GeSi3 (No. 115), Y_Ge defect, an ordered alloy by hybrid DFT (HSE06) (remark: this charge state isn't settled) → distance from the Y atom to its nearest neighbour, Si (charge +1) 2.69 Å, displacement of the Y atom from the lattice site (charge +1) 0.93 Å
zinc-blende GeSi (F-43m), Y on Ge's site by DFT (r2SCAN) (remark: this charge state isn't settled) → distance from the Y atom to its nearest neighbour, Si (charge +1) 2.71 Å, displacement of the Y atom from the lattice site (charge +1) 1.14 Å